First-principles data

compound; symmetry; case; functional; remark; result
Pd6GeSi5; P4mm; -; GGA-PBE; -; density of states N(E) averaged over approximately E_F ± 0.4 eV 0.247 states/eV per atom
CuInS; Cmme; -; GGA-PBE; -; density of states N(E) averaged over approximately E_F ± 0.4 eV 0.205 states/eV per atom
SnCu2Ag; P3m1; -; r²SCAN; -; density of states N(E) averaged over approximately E_F ± 0.4 eV 0.240 states/eV per atom
SbI4; Imma; -; GGA-PBE; doubtful; density of states N(E) averaged over approximately E_F ± 0.4 eV 0.709 states/eV per atom
ZrTiSiGe; Pm; -0.8% uniaxial strain along [010]; GGA-PBEsol; -; "density of states N(E) averaged over approximately E_F ± 0.4 eV 0.407 states/eV per atom; strain energy 0.607 meV per atom; uniaxial stress (tension positive) -1.425 GPa"
La5Si3; P6_3/mcm; -; GGA-PBE; -; density of states N(E) averaged over approximately E_F ± 0.4 eV 1.058 states/eV per atom
In3CuAg2Au9; P3m1; at 8 gigapascals; r²SCAN; -; density of states N(E) averaged over approximately E_F ± 0.4 eV 0.291 states/eV per atom
ordered Ba0.5Sr0.5Hg5; P6/mmm; with the lattice vectors of BaSrAu10; GGA-PBEsol; -; density of states N(E) averaged over approximately E_F ± 0.4 eV 0.337 states/eV per atom
AlW3C2; P6_3/mmc; -2.4% uniaxial strain parallel to [0001]; LDA; -; density of states N(E) averaged over approximately E_F ± 0.4 eV 0.634 states/eV per atom
NiIr11; P-6m2; -; r2SCAN+SOC; -; density of states N(E) averaged over approximately E_F ± 0.4 eV 1.239 states/eV per atom
Zr3NbO8; P-4m2; -; RPBE; doubtful; density of states N(E) averaged over approximately E_F ± 0.4 eV 0.256 states/eV per atom
Al3RuTi2; I-4m2; under biaxial strain of +1.2% in the (001) plane; GGA-PBEsol; -; "density of states N(E) averaged over approximately E_F ± 0.4 eV 0.556 states/eV per atom; strain energy 2.064 meV per atom; average in-plane stress (tensile positive) 1.972 GPa"